CaLaInGa in F-43m, #216 by MACE-MPA-0 (machine-learned potential) → softest optical mode frequency at q = 0 (negative if unstable) 76.51 cm⁻¹
FeCo2Pt5Ni2 in P2/m, #10 by r²SCAN → softest optical mode frequency at q = 0 (negative if unstable) 47.07 cm⁻¹
HRhS2 in Pmn2_1, #31 by rVV10 → softest optical mode frequency at q = 0 (negative if unstable) 96.24 cm⁻¹
RuNi4Al5 in P4/m, #83 by GGA-PBEsol → softest optical mode frequency at q = 0 (negative if unstable) 131.3 cm⁻¹